Calculated properties

According to LAK on r2SCAN geometries, an O atom (bonded to 1 In and 2 Ga; 2.15 Å from the defect) at an O vacancy (charge 0; the missing O was bonded to 1 In and 2 Ga; nearest metals Ga at 1.3 Å, Ga at 1.4 Å, In at 2.6 Å, Ga at 3.3 Å and In at 3.7 Å) in amorphous oxide of In and Ga in the atomic ratio 1:5 (remark: such values missed their lab check; a learned potential made the glass) has a ¹⁷O quadrupolar coupling constant C_Q of 5.55 MHz.
According to LAK on r2SCAN geometries, an O atom (bonded to 1 In, 1 Ga and 1 Zn; 2.36 Å from the defect) at interstitial H (charge -1; as a hydroxyl; nearest metals Ga at 2.5 Å, In at 2.6 Å, In at 2.7 Å, Zn at 2.8 Å and In at 2.8 Å) in amorphous phase of In-Ga-Zn-O with 3:1:1 cation stoichiometry (remark: such values missed their lab check; a learned potential made the glass; it may ionize in a larger cell; metals trap two of the electrons, and in HSE06 such forms are almost never as stable as charge +1) has a ¹⁷O quadrupolar coupling constant C_Q of 5.11 MHz.
According to r2SCAN, an O atom (neighbours Zn at 1.95 Å (which has 4 O), Zn at 1.96 Å (4 O), In at 2.10 Å (3 O), In at 2.51 Å (5 O); 2.86 Å from the defect) at an O vacancy (charge 0; the missing O was bonded to 1 In and 2 Zn; nearest metals In at 1.2 Å, Zn at 1.8 Å, Zn at 1.8 Å, In at 3.4 Å and Zn at 3.5 Å) in amorphous oxide of In and Zn in the atomic ratio 1:1 (remark: such values missed their lab check; a learned potential made the glass; the sign means little, as η is near 1) has a ¹⁷O quadrupolar coupling constant C_Q of -2.36 MHz and a η$_Q$ of 0.96.
According to r2SCAN, an O atom (bonded to 1 In and 3 Zn; 2.79 Å from the defect) at interstitial H (charge -1; as H on metal; nearest metals Zn at 1.7 Å, Zn at 1.7 Å, Zn at 2.6 Å, Zn at 2.7 Å and Zn at 3.0 Å) in amorphous In-Ga-Zn oxide (In:Ga:Zn = 2:1:3) (remark: such values missed their lab check; a learned potential made the glass; usually not the lowest form at this charge; includes a lasting rearrangement of the glass) has a ¹⁷O quadrupolar coupling constant C_Q of -1.75 MHz and a η$_Q$ of 0.52.
According to r2SCAN with semicore states, an O atom (bonded to 1 In, 1 Ga and 1 Zn at 1.81 to 2.16 Å) in amorphous In-Ga-Zn oxide (In:Ga:Zn = 1:3:2) (defect-free, quenched sample 6) (remark: such values missed their lab check; a learned potential made the glass) has a ¹⁷O quadrupolar coupling constant C_Q of 5.22 MHz.
At the LAK on r2SCAN geometries level, an O atom (bonded to 3 In and 1 Ga; 2.44 Å from the defect) at an O vacancy holding two H (charge 0; as two H on metals; the missing O was bonded to 1 In and 2 Ga; nearest metals Ga at 2.0 Å, Ga at 2.1 Å, In at 2.4 Å, In at 2.9 Å and Ga at 3.6 Å) in amorphous oxide of In and Ga in the atomic ratio 2:1 (remark: such values missed their lab check; a learned potential made the glass; the sign means little, as η is near 1) shows a ¹⁷O quadrupolar coupling constant C_Q of 3.16 MHz.
According to LAK on r2SCAN geometries, an O atom (bonded to 3 Ga at 1.82 to 2.04 Å) in amorphous phase of In-Ga-Zn-O with 1:2:1 cation stoichiometry (defect-free, melt-quenched sample 7) (remark: such values missed their lab check; a learned potential made the glass) has a ¹⁷O quadrupolar coupling constant C_Q of 5.82 MHz.
At the LAK on r2SCAN geometries level, an O atom (bonded to 3 Ga; 2.78 Å from the defect) at an O vacancy holding one H (charge +1; as H on metal; the missing O was bonded to 1 In and 2 Ga; nearest metals Ga at 2.1 Å, In at 2.5 Å, Ga at 2.6 Å, Ga at 3.2 Å and Ga at 3.4 Å) in amorphous phase of In-Ga-Zn-O with 1:4:1 cation stoichiometry (remark: such values missed their lab check; a learned potential made the glass) shows a ¹⁷O quadrupolar coupling constant C_Q of 3.83 MHz.
At the HSE06 on r2SCAN geometries level, an O atom (neighbours Ga at 1.85 Å (which has 4 O), Ga at 1.87 Å (4 O), Ga at 2.01 Å (5 O); 1.96 Å from the defect) at an O vacancy with one H 3.4 Å away (charge +1; as H on metal; the missing O was bonded to 1 In and 3 Ga; the metals nearest to the vacant site are Ga at 1.8 Å, Ga at 2.0 Å, Ga at 2.2 Å, In at 2.7 Å and Ga at 3.3 Å) in amorphous oxide of In and Ga in the atomic ratio 1:2 (remark: such values missed their lab check; a learned potential made the glass) shows a ¹⁷O quadrupolar coupling constant C_Q of 6.56 MHz and a η$_Q$ of 0.21.
According to r2SCAN, an O atom (bonded to 4 Zn; 2.82 Å from the defect) at interstitial H (charge -1; as a hydroxyl; nearest metals Zn at 2.2 Å, Zn at 2.3 Å, Zn at 2.4 Å, Zn at 2.4 Å and Zn at 2.5 Å) in amorphous In-Zn oxide (In:Zn = 1:5) (remark: such values missed their lab check; a learned potential made the glass; metals trap two of the electrons, and in HSE06 such forms are almost never as stable as charge +1; includes a lasting rearrangement of the glass) has a ¹⁷O quadrupolar coupling constant C_Q of -2.95 MHz and a η$_Q$ of 0.16.
At the LAK on r2SCAN geometries level, an O atom (bonded to 1 Ga and 2 Zn; 3.22 Å from the defect) at an O vacancy (charge +2; the missing O was bonded to 2 Ga and 1 Zn; nearest metals Zn at 1.5 Å, Ga at 2.1 Å, Ga at 2.9 Å, Zn at 3.1 Å and Ga at 3.3 Å) in amorphous oxide of Ga and Zn in the atomic ratio 1:1 (remark: such values missed their lab check; a learned potential made the glass; includes a lasting rearrangement of the glass) shows a ¹⁷O quadrupolar coupling constant C_Q of 4.39 MHz.
According to LAK on r2SCAN geometries, an O atom (bonded to 3 In and 1 Zn at 2.02 to 2.32 Å) in amorphous oxide of In and Zn in the atomic ratio 5:1 (defect-free, melt-quenched sample 5) (remark: such values missed their lab check; a learned potential made the glass) has a ¹⁷O quadrupolar coupling constant C_Q of -1.65 MHz.
According to r2SCAN, an O atom (bonded to 2 In and 2 Zn; 3.63 Å from the defect) at an O vacancy holding one H (charge +1; as H on metal; the missing O was bonded to 3 In and 1 Zn; nearest metals Zn at 2.0 Å, In at 2.3 Å, In at 2.4 Å, In at 2.8 Å and In at 2.8 Å) in amorphous phase of In-Ga-Zn-O with 5:1:6 cation stoichiometry (remark: such values missed their lab check; a learned potential made the glass) has a ¹⁷O quadrupolar coupling constant C_Q of 2.57 MHz and a η$_Q$ of 0.44.
According to LAK on r2SCAN geometries, an O atom (bonded to 3 Ga at 1.82 to 1.94 Å) in amorphous Ga2O3 (defect-free, quenched sample 6) (remark: such values missed their lab check; a learned potential made the glass) has a ¹⁷O quadrupolar coupling constant C_Q of 4.97 MHz.
At the r2SCAN level, an O atom (of a hydroxyl; neighbours Ga at 1.88 Å (which has 4 O), Ga at 1.89 Å (4 O); H at 0.998 Å; 1.0 Å from the defect) at an O vacancy holding two H (charge +2; as one H on metal and a hydroxyl; the missing O was bonded to 2 Ga and 2 Zn; nearest metals Ga at 1.9 Å, Zn at 1.9 Å, Ga at 2.4 Å, Zn at 2.5 Å and Zn at 3.3 Å) in amorphous oxide of Ga and Zn in the atomic ratio 2:1 (remark: such values missed their lab check; a learned potential made the glass) shows a ¹⁷O quadrupolar coupling constant C_Q of 6.15 MHz and a η$_Q$ of 0.76.
At the HSE06 on r2SCAN geometries level, an O atom (bonded to 4 In; 3.60 Å from the defect) at an O vacancy holding one H (charge -1; as H on metal; the missing O was bonded to 3 In and 1 Ga; nearest metals Ga at 1.7 Å, In at 1.9 Å, In at 2.4 Å, In at 2.5 Å and In at 3.6 Å) in amorphous oxide of In and Ga in the atomic ratio 3:1 (remark: such values missed their lab check; a learned potential made the glass; it may ionize in a larger cell; metals trap two of the electrons, and in HSE06 such forms are almost never as stable as charge +1) shows a ¹⁷O quadrupolar coupling constant C_Q of 1.71 MHz.
At the LAK on r2SCAN geometries level, an O atom (bonded to 1 In and 3 Zn; 3.09 Å from the defect) at an O vacancy (charge 0; the missing O was bonded to 3 In and 2 Zn; nearest metals Zn at 1.6 Å, In at 1.9 Å, In at 2.4 Å, Zn at 2.4 Å and In at 2.7 Å) in amorphous In-Zn oxide (In:Zn = 1:2) (remark: such values missed their lab check; a learned potential made the glass; includes a lasting rearrangement of the glass) shows a ¹⁷O quadrupolar coupling constant C_Q of -1.75 MHz.
At the r2SCAN level, an O atom (bonded to 3 In and 1 Zn; 3.12 Å from the defect) at interstitial H (charge +1; as a hydroxyl; nearest metals Zn at 2.5 Å, In at 2.6 Å, Zn at 2.7 Å, Ga at 2.9 Å and Zn at 2.9 Å) in amorphous In-Ga-Zn oxide (In:Ga:Zn = 2:1:1) (remark: such values missed their lab check; a learned potential made the glass; includes a lasting rearrangement of the glass) shows a ¹⁷O quadrupolar coupling constant C_Q of 2.68 MHz and a η$_Q$ of 0.45.
According to LAK on r2SCAN geometries, an O atom (bonded to 3 In; to 4 In without the defect; 2.60 Å from the defect) at an O vacancy (charge +2; the missing O was bonded to 4 In; nearest metals In at 2.2 Å, In at 2.4 Å, In at 2.5 Å, In at 2.7 Å and In at 3.6 Å) in amorphous In-Ga-Zn oxide (In:Ga:Zn = 4:1:1) (remark: such values missed their lab check; a learned potential made the glass) has a ¹⁷O quadrupolar coupling constant C_Q of 3.31 MHz.
At the LAK on r2SCAN geometries level, an O atom (bonded to 4 Zn; 3.47 Å from the defect) at interstitial H (charge +1; as a hydroxyl; nearest metals Zn at 2.3 Å, Zn at 2.3 Å, Zn at 2.4 Å, Zn at 2.6 Å and Zn at 2.9 Å) in amorphous Ga-Zn oxide (Ga:Zn = 1:5) (remark: such values missed their lab check; a learned potential made the glass) shows a ¹⁷O quadrupolar coupling constant C_Q of -2.49 MHz.
At the HSE06 on r2SCAN geometries level, an O atom (bonded to 2 In and 1 Ga; to 3 In and 1 Ga without the defect; 2.87 Å from the defect) at an O vacancy with one H 4.6 Å away (charge +1; as H on metal; the missing O was bonded to 1 In and 3 Zn; the metals nearest to the vacant site are Zn at 1.9 Å, Zn at 2.3 Å, In at 2.6 Å, Zn at 2.9 Å and Ga at 3.2 Å) in melt-quenched amorphous InGaZnO$_4$ (quench rate 270 K/ps) (remark: such values missed their lab check; a learned potential made the glass; includes a lasting rearrangement of the glass) shows a ¹⁷O quadrupolar coupling constant C_Q of 5.79 MHz.
According to LAK on r2SCAN geometries, an O atom (bonded to 2 In, 1 Ga and 1 Zn; 2.91 Å from the defect) at interstitial H (charge +1; as a hydroxyl; nearest metals Zn at 2.5 Å, In at 2.6 Å, In at 2.7 Å, Zn at 2.9 Å and In at 3.1 Å) in amorphous phase of In-Ga-Zn-O with 2:1:2 cation stoichiometry (remark: such values missed their lab check; a learned potential made the glass) has a ¹⁷O quadrupolar coupling constant C_Q of -2.69 MHz.
According to LAK on r2SCAN geometries, an O atom (bonded to 2 Ga and 1 Zn at 1.83 to 1.94 Å) in amorphous Ga-Zn oxide (Ga:Zn = 5:1) (defect-free, quenched sample 7) (remark: such values missed their lab check; a learned potential made the glass) has a ¹⁷O quadrupolar coupling constant C_Q of 6.16 MHz.
At the r2SCAN level, an O atom (bonded to 1 In, 1 Ga and 2 Zn; 3.37 Å from the defect) at an O vacancy (charge +2; the missing O was bonded to 1 In, 1 Ga and 1 Zn; nearest metals Zn at 2.3 Å, In at 2.4 Å, Ga at 2.6 Å, In at 3.0 Å and In at 3.2 Å) in amorphous In-Ga-Zn oxide (In:Ga:Zn = 2:3:1) (remark: such values missed their lab check; a learned potential made the glass; includes a lasting rearrangement of the glass; the sign means little, as η is near 1) shows a ¹⁷O quadrupolar coupling constant C_Q of -3.14 MHz and a η$_Q$ of 0.99.